Computed values

an As dangling bond (backed by one As, one Ga and one In) with added OH near the interface of Al2O3 on As-terminated In0.5Ga0.5As(001), 1.3 Å into the In0.5Ga0.5As from interface 2, the lower As-terminated (001) face of In0.5Ga0.5As against Al2O3; HISS (remark: one site in one model; the site was built around H, so may be tight; a lower structure may be missing; the passivant also bonds to other atoms; not checked against measurements); binding energy (positive if bound) relative to a free OH radical (charge 0 before and after) 3.25 eV
Ge dangling bond (backed by two Ge and one Si) with added OH near the interface of SiO2 on relaxed Si0.25Ge0.75(001), z = 0.5 Å into Si0.25Ge0.75, with z = 0 at interface 2; DFT (r2SCAN) (remark: one site in one model; the site was built around H, so may be tight; a lower structure may be missing; not checked against measurements); binding energy (positive if bound) relative to a free OH radical (charge 0 before and after) 3.77 eV; binding energy (positive if bound) relative to a free OH radical (Fermi level at the VBM of Si0.25Ge0.75) 3.77 eV; binding energy (positive if bound) relative to a free OH radical (Fermi level at mid-gap of Si0.25Ge0.75) 3.67 eV; binding energy (positive if bound) relative to a free OH radical (Fermi level at the CBM of Si0.25Ge0.75) 3.44 eV